DFT results

We ran MACE-MPA-0 (machine-learned potential) on NiAs-type niobium monosulfide (space group P6₃/mmc) and found that its lowest optical phonon at the zone centre (negative if imaginary) is 126.3 cm⁻¹. We ran DFT (PBEsol) on trigonal CdZn₅O₆ (space group P31m) and found that its lowest optical phonon at the zone centre (negative if imaginary) is 78.94 cm⁻¹, its mean lattice thermal conductivity at 300 K is 15.20 W/(m K), its lattice thermal conductivity across the c axis at 300 K is 14.68 W/(m K), its lattice thermal conductivity along the c axis at 300 K is 16.24 W/(m K) and its mean lattice thermal conductivity at 300 K with a single isotope of each element is 16.14 W/(m K). When Hg3ZnS3Te (space group Pm) is calculated with Stillinger-Weber (force field), the lowest optical phonon at the zone centre (negative if imaginary) is 54.95 cm⁻¹. When tetragonal FeSb₂ (iron diantimonide) (space group I4/mcm) is calculated with PET-OMat-S (machine-learned potential), the lowest optical phonon at the zone centre (negative if imaginary) is 42.52 cm⁻¹. We ran DFT (PBEsol) on rhombohedral In₂GeS (space group R3̄m) and found that its lowest optical phonon at the zone centre (negative if imaginary) is 83.40 cm⁻¹. We ran HSE06 hybrid DFT on cubic Ti₃Ag (space group Pm3̄n) and found that its lowest optical phonon at the zone centre (negative if imaginary) is 128.3 cm⁻¹. We ran DFT (PBEsol) on tetragonal Cu₂GaPSe₄ (space group I4̄2m) (on the lattice of Cu2GaAsSe4) and found that its lowest optical phonon at the zone centre (negative if imaginary) is 51.93 cm⁻¹. When cubic MoAu₂ (space group Fd3̄m) is calculated with DFT (PBEsol), the lowest optical phonon at the zone centre (negative if imaginary) is -59.97 cm⁻¹. We ran MACE-MPA-0 (machine-learned potential) on monoclinic Sr₂SiO₄ (strontium orthosilicate) (space group P2₁/m) and found that its lowest optical phonon at the zone centre (negative if imaginary) is -45.52 cm⁻¹. When monoclinic Mg₂ZnS₃ (space group Cc) is calculated with HSE06 hybrid DFT, the lowest optical phonon at the zone centre (negative if imaginary) is 78.75 cm⁻¹. When tetragonal ordered MgSi₀.₅Ge₀.₅P₂ (space group I4̄) is calculated with DFT (PBEsol), the lowest optical phonon at the zone centre (negative if imaginary) is 107.2 cm⁻¹. We ran r²SCAN+D3(BJ) on BiIn3Se6 (space group Pm) (on the lattice of BiSb3Se6) and found that its lowest optical phonon at the zone centre (negative if imaginary) is 27.39 cm⁻¹. We ran PET-OMAD-S (machine-learned potential) on monoclinic Cu₂HgSiSeTe₃ (space group Cm) (-2.4% uniaxial strain along [100]) and found that its lowest optical phonon at the zone centre (negative if imaginary) is 35.83 cm⁻¹. We ran r2SCAN meta-GGA on monoclinic SnO₂ (stannic oxide) (space group C2/m) and found that its lowest optical phonon at the zone centre (negative if imaginary) is 111.5 cm⁻¹, its mean lattice thermal conductivity at 300 K is 29.33 W/(m K) and its mean lattice thermal conductivity at 300 K with a single isotope of each element is 30.53 W/(m K). In experiments on SnO2 (P42/mnm), the thermal conductivity is 0.295 W/(cm K), or 29.5 W/(m K) (ceramic, 314.6 K, 98 wt% SnO2, bulk density 6.62 g/cm3). We ran DFT-LDA on YAl2 (space group P6/mmm) and found that its lowest optical phonon at the zone centre (negative if imaginary) is 153.9 cm⁻¹. When Sc2Si4O11 (space group P-1) is calculated with MACE-MPA-0+D3(BJ) (machine-learned potential), the lowest optical phonon at the zone centre (negative if imaginary) is -126.8 cm⁻¹. When Al5N4As (space group I-4m2) is calculated with HSE06 hybrid DFT, the lowest optical phonon at the zone centre (negative if imaginary) is 104.1 cm⁻¹. We ran r2SCAN meta-GGA on orthorhombic BaLa₂O₄ (space group Cmcm) and found that its lowest optical phonon at the zone centre (negative if imaginary) is 30.60 cm⁻¹. We ran PET-MAD-S 1.6 (machine-learned potential) on delafossite PtCoO₂ (+1.2% biaxial strain in the (0001) plane) and found that its lowest optical phonon at the zone centre (negative if imaginary) is 152.2 cm⁻¹. When cubic Sr₂Pd (space group Fm3̄m) is calculated with DFT-LDA, the lowest optical phonon at the zone centre (negative if imaginary) is 105.3 cm⁻¹. We ran SevenNet-0 (machine-learned potential) on monoclinic In₄PN₂Sb (space group Pm) (remark: doubtful: it relaxed to a cell whose proportions differ from the given one's by over 8%) and found that its lowest optical phonon at the zone centre (negative if imaginary) is 37.56 cm⁻¹. We ran DFT (PBEsol) on tetragonal ordered ZnSe₀.₈Te₀.₂ (space group I4̄m2) (+2% biaxial strain in the (100) plane, other dimensions held) and found that its lowest optical phonon at the zone centre (negative if imaginary) is 46.82 cm⁻¹. We ran DFT (PBEsol) on NaZnSeH (space group R-3m) (-1.5% biaxial strain in the (11-20) plane) and found that its lowest optical phonon at the zone centre (negative if imaginary) is 50.35 cm⁻¹, its mean electronic relative permittivity is 5.260 and its long-wavelength refractive index (mean over directions) is 2.293. When hexagonal La₃CuSnSe₇ (space group P6₃) (-1.2% biaxial strain in the (0001) plane) is calculated with r2SCAN meta-GGA, the lowest optical phonon at the zone centre (negative if imaginary) is 35.45 cm⁻¹, the mean electronic relative permittivity is 7.942 and the long-wavelength refractive index (mean over directions) is 2.818. We ran r2SCAN meta-GGA on FeN2 (space group Pnnm) (on the lattice of RuN2) (remark: doubtful) and found that its lowest optical phonon at the zone centre (negative if imaginary) is 153.2 cm⁻¹. We ran r2SCAN meta-GGA on rhombohedral Ba₂AgP (space group R3̄m) and found that its lowest optical phonon at the zone centre (negative if imaginary) is 55.52 cm⁻¹, its mean lattice thermal conductivity at 300 K is 0.976 W/(m K), its lattice thermal conductivity across the c axis at 300 K is 1.073 W/(m K), its lattice thermal conductivity along the c axis at 300 K is 0.782 W/(m K) and its mean lattice thermal conductivity at 300 K with a single isotope of each element is 0.979 W/(m K). We ran DFT (PBEsol) on monoclinic ordered In₀.₅AlGa₀.₅NSb (space group Pm) and found that its lowest optical phonon at the zone centre (negative if imaginary) is 53.66 cm⁻¹. We ran DFT (PBEsol) on Ga6P3AsSb2 (space group P3m1) and found that its lowest optical phonon at the zone centre (negative if imaginary) is 33.89 cm⁻¹, its mean lattice thermal conductivity at 300 K is 16.29 W/(m K), its lattice thermal conductivity across the c axis at 300 K is 19.70 W/(m K) and its mean lattice thermal conductivity at 300 K with a single isotope of each element is 16.66 W/(m K). We ran PET-OMat-S (machine-learned potential) on γ′-tetracobalt nitride (+2% uniaxial strain along [111]) and found that its lowest optical phonon at the zone centre (negative if imaginary) is 100.5 cm⁻¹. When orthorhombic Ca₃GeF₂ (space group Cmcm) is calculated with r2SCAN meta-GGA, the lowest optical phonon at the zone centre (negative if imaginary) is 63.40 cm⁻¹, the mean electronic relative permittivity is 8.794 and the long-wavelength refractive index (mean over directions) is 2.966. When BaCuScSe3 (space group P21/m) is calculated with PET-MAD-S 1.6 (machine-learned potential), the lowest optical phonon at the zone centre (negative if imaginary) is 47.60 cm⁻¹, the mean lattice thermal conductivity at 300 K is 1.712 W/(m K) and the mean lattice thermal conductivity at 300 K with a single isotope of each element is 1.721 W/(m K). When hexagonal ZrAgAl (space group P6̄m2) is calculated with BLYP, the lowest optical phonon at the zone centre (negative if imaginary) is 93.93 cm⁻¹.